DFT results

| Formula | Space group | Theory | Result |
|---|---|---|---|
| Ra2AcNbO6 | P2_1 | HSE06 | calculated electronic band gap 4.93 eV |
| cesium hexafluoronickelate(IV) | Fm-3m | r²SCAN+U | density ρ 4.14 g/cm³; energy above the convex hull of competing phases -108 meV atom⁻¹ |